Task: estimate the MS-B86bl result for SnTa$_{4}$C$_{2}$As (P$\bar{6}$m2).
Answer: enthalpy of formation -0.5 eV atom⁻¹

Q: What does DFT-LDA give for Ni$_{2}$Rh$_{4}$Ti$_{2}$B (I4/mmm) (remark: doubtful: it includes the strain energy of another functional's geometry)?
A: The enthalpy of formation is -0.6 eV atom⁻¹.

Q: What does HSE06 hybrid DFT give for Zn$_{3}$FeY$_{4}$ (P4/mmm) (remark: doubtful: the cell isn't fully relaxed)?
A: The enthalpy of formation is -0.3 eV atom⁻¹.

Q: What does PET-OMat-S (machine-learned potential) give for Al$_{2}$Ru$_{2}$Pr$_{2}$C (C2/m)?
A: The enthalpy of formation is -0.5 eV atom⁻¹.

Task: estimate the GGA-PBEsol result for Mo$_{4}$TaTi (Cmmm).
Answer: enthalpy of formation -0.2 eV atom⁻¹

Task: estimate the GGA-PBEsol result for Mg$_{2}$GeSn$_{3}$O$_{6}$ (Cm).
Answer: enthalpy of formation -1.6 eV atom⁻¹

Task: estimate the MACE-MPA-0 (machine-learned potential) result for Cu$_{2}$Au$_{6}$Ca$_{3}$Ba (R3m).
Answer: enthalpy of formation -0.5 eV atom⁻¹

Task: estimate the RPA@r²SCAN result for ZnBH$_{5}$ (C2/c).
Answer: enthalpy of formation 0.1 eV atom⁻¹

Task: estimate the r²SCAN+D3(BJ) result for Pd4In3Sn3 (P-1) (remark: doubtful: it includes the strain energy of another functional's geometry).
Answer: enthalpy of formation -0.4 eV atom⁻¹

Task: estimate the SevenNet-l3i5 (machine-learned potential) result for RbLi2YCl6 (R-3).
Answer: enthalpy of formation -2.1 eV atom⁻¹

Q: What does r2SCAN meta-GGA give for Ru$_{4}$NbGe$_{3}$ (Pmmm)?
A: The enthalpy of formation is -0.3 eV atom⁻¹.

Task: estimate the HSE06 hybrid DFT result for Mn$_{3}$Mg$_{4}$S$_{6}$Se (R3m).
Answer: enthalpy of formation -1.4 eV atom⁻¹

Task: estimate the MS1 result for Au2CdZn (P4/mmm) (started as Cmmm).
Answer: enthalpy of formation -0.2 eV atom⁻¹

Task: estimate the r²SCAN+D3(BJ) result for PbH$_{4}$ (I$\bar{4}$3m).
Answer: enthalpy of formation 0.5 eV atom⁻¹

Task: estimate the HSE06 hybrid DFT result for Ni$_{3}$PdFeRe$_{3}$ (P4mm) (remark: doubtful).
Answer: enthalpy of formation 0.1 eV atom⁻¹

Q: What does PBEsol+D3(BJ) give for C$_{17}$H$_{15}$NS$_{4}$ (P1) (remark: doubtful: it includes the strain energy of another functional's geometry)?
A: The enthalpy of formation is 0.1 eV atom⁻¹.

Q: What does RPA@r²SCAN give for HgSe (P63/mmc) (remark: doubtful: it includes the strain energy of another functional's geometry)?
A: The enthalpy of formation is -0.1 eV atom⁻¹.
Experiment gives HgSe (α, F-43m) a formation enthalpy of -57 kJ/mol, or -0.295 eV/atom (298.15 K, third-law evaluation, uncertainty 20, torsion-effusion vapour pressure).

Task: estimate the DFT-LDA result for Zr$_{6}$TaSc (P$\bar{6}$m2) (remark: doubtful: it includes the strain energy of another functional's geometry).
Answer: enthalpy of formation 0.1 eV atom⁻¹

Task: estimate the r2SCAN meta-GGA result for AlGaN2 (P3m1) (P3m1 order with 12% unlike pairs).
Answer: enthalpy of formation -1.2 eV atom⁻¹

Q: What does DFT-LDA give for SnTiSe4 (P-42c)?
A: The enthalpy of formation is -0.5 eV atom⁻¹.

Q: What does r²SCAN+rVV10 give for Ga$_{2}$Co$_{2}$Se$_{5}$ (P$\bar{3}$m1)?
A: The enthalpy of formation is -0.5 eV atom⁻¹.

Q: What does r²SCAN+rVV10 give for Au$_{3}$Ta (Pmmn)?
A: The enthalpy of formation is 0.0 eV atom⁻¹.

Q: What does DFT-LDA give for Ni$_{3}$Co$_{3}$MoTa (Amm2) (remark: doubtful: it includes the strain energy of another functional's geometry)?
A: The enthalpy of formation is -0.3 eV atom⁻¹.

Q: What does MACE-MPA-0 (machine-learned potential) give for Cu$_{2}$Ni$_{2}$Ir (Imm2)?
A: The enthalpy of formation is 0.1 eV atom⁻¹.